[DFT (r2SCAN)] LiBiO3 [R-3, rhombohedral]: volume per atom = 12.4 Å³ per atom
[DFT-PBE] MgPr3Ni14 [R3m, rhombohedral]: volume per atom = 14.3 Å³ per atom